Simulation summary

At the PBEsol+DMFT level, the (001) surface of Ti$_2$VGe$_6$ [C222] (6.7 Å thick layer) shows a largest lasting moment of a d shell in the paramagnet of 0.586 μB, a largest instantaneous moment of a d shell of 2.011 μB and a mass enhancement of the quasiparticles of 1.252.
At the PBEsol+DMFT level, the (10-10) surface of MnFeSi [P-62m] (5.5 Å thick layer) shows a largest lasting moment of a d shell in the paramagnet of 3.345 μB and a largest instantaneous moment of a d shell of 3.527 μB.
According to PBEsol+DMFT, $\mathrm{N_{O}}$ (site 6 of 6) in MnI$_2$O$_6$ [P2$_1$] (8.33% N-doped) (remark: not the ground state) has a largest lasting moment of a d shell in the paramagnet of 4.802 μB and a largest instantaneous moment of a d shell of 4.823 μB.
According to PBEsol+DMFT, $\mathrm{Bi_{Cr}}$ in 2H-CrS$_2$ (1 of 8 replaced) has a largest lasting moment of a d shell in the paramagnet of 0.907 μB and a largest instantaneous moment of a d shell of 2.177 μB.
According to PBEsol+DMFT, the (11-20) surface of NiAuSnSb [P3m1] (6.2 Å thick layer) has a largest lasting moment of a d shell in the paramagnet of 0.079 μB, a largest instantaneous moment of a d shell of 0.957 μB and a mass enhancement of the quasiparticles of 1.134.
According to PBEsol+DMFT, the (100) surface of CoSi [Pnma] (10.6 Å thick layer) has a largest lasting moment of a d shell in the paramagnet of 0.517 μB, a largest instantaneous moment of a d shell of 1.451 μB and a mass enhancement of the quasiparticles of 1.850.
At the PBEsol+DMFT level, $\mathrm{Na_{Ca}}$ in CaV$_2$O$_5$ [P2$_1$/m] (1 of 4 replaced) shows a largest lasting moment of a d shell in the paramagnet of 0.998 μB and a largest instantaneous moment of a d shell of 1.588 μB.
According to PBEsol+DMFT, a slab model of the (001) surface of Pt$_5$Ni$_4$ (roughly 8 Å in thickness, a {210} face of the cubic parent, outermost nickel substituted with copper) has a largest lasting moment of a d shell in the paramagnet of 0.362 μB, a largest instantaneous moment of a d shell of 1.043 μB and a mass enhancement of the quasiparticles of 1.328.
According to PBEsol+DMFT, neutral $\mathrm{V_{Cr}}$ (8-fold site) in Cr$_3$Al$_4$ [I4/mmm] (35-atom simulation cell) has a largest lasting moment of a d shell in the paramagnet of 1.810 μB and a largest instantaneous moment of a d shell of 2.601 μB.
According to PBEsol+DMFT, Ti4Cu2O [Fd-3m] has a largest lasting moment of a d shell in the paramagnet of 0.433 μB and a largest instantaneous moment of a d shell of 1.688 μB.
According to PBEsol+DMFT, $\mathrm{Ti_{Cu}}$ in CuSiO$_3$ [Pmma] (1 of 6 replaced) (remark: not the ground state) has a largest lasting moment of a d shell in the paramagnet of 0.914 μB and a largest instantaneous moment of a d shell of 0.970 μB.
According to PBEsol+DMFT, a sheet of CdI2-type VBr2 [P-3m1] (1 layer) (remark: not the ground state) has a largest lasting moment of a d shell in the paramagnet of 2.994 μB and a largest instantaneous moment of a d shell of 3.076 μB.
According to PBEsol+DMFT, In substituting for V in D022 VPt3 [I4/mmm] (1 in 9) has a largest lasting moment of a d shell in the paramagnet of 0.660 μB and a largest instantaneous moment of a d shell of 1.980 μB.
According to PBEsol+DMFT, TiCo2Al3 [P4/mmm] has a largest lasting moment of a d shell in the paramagnet of 0.299 μB, a largest instantaneous moment of a d shell of 1.665 μB and a mass enhancement of the quasiparticles of 1.366.
At the PBEsol+DMFT level, $\mathrm{In_{Fe}}$ in Ba$_3$CaFe$_2$O$_9$ [P-3m1] (1 of 4 replaced) shows a largest lasting moment of a d shell in the paramagnet of 2.910 μB and a largest instantaneous moment of a d shell of 3.173 μB.
At the PBEsol+DMFT level, Ru5Co [R32] shows a largest lasting moment of a d shell in the paramagnet of 0.297 μB and a largest instantaneous moment of a d shell of 1.574 μB.
According to PBEsol+DMFT, a slab model of the (0001) surface of Co (roughly 10 Å in thickness, outermost Co sites occupied by Rh) has a largest lasting moment of a d shell in the paramagnet of 0.777 μB, a largest instantaneous moment of a d shell of 1.643 μB and a mass enhancement of the quasiparticles of 1.925.
At the PBEsol+DMFT level, VNbO$_4$ [C2/c] shows a largest lasting moment of a d shell in the paramagnet of 1.937 μB and a largest instantaneous moment of a d shell of 2.148 μB.
At the PBEsol+DMFT level, Ni$_9$GeSb$_2$ [P4/mmm] shows a largest lasting moment of a d shell in the paramagnet of 0.087 μB and a largest instantaneous moment of a d shell of 1.014 μB.
According to PBEsol+DMFT, RuIr2 [Immm] has a largest lasting moment of a d shell in the paramagnet of 0.095 μB, a largest instantaneous moment of a d shell of 1.570 μB and a mass enhancement of the quasiparticles of 1.076.
According to PBEsol+DMFT, the (10-10) surface of RuCo3 [P-3m1] (4.4 Å film) has a largest lasting moment of a d shell in the paramagnet of 1.218 μB, a largest instantaneous moment of a d shell of 1.764 μB and a mass enhancement of the quasiparticles of 2.760.
According to PBEsol+DMFT, Mn$_4$AgAu$_3$Cu$_4$Al$_4$ [P-43m] has a largest lasting moment of a d shell in the paramagnet of 3.489 μB and a largest instantaneous moment of a d shell of 3.628 μB.
According to PBEsol+DMFT, $\mathrm{P_{O}}$ in MoO$_2$ [Fm-3m] (1 of 32 replaced) has a largest lasting moment of a d shell in the paramagnet of 1.845 μB and a largest instantaneous moment of a d shell of 2.182 μB.
According to PBEsol+DMFT, La$_3$Fe$_2$N$_3$P$_2$ [I4/mmm] has a largest lasting moment of a d shell in the paramagnet of 0.187 μB, a largest instantaneous moment of a d shell of 1.628 μB and a mass enhancement of the quasiparticles of 1.245.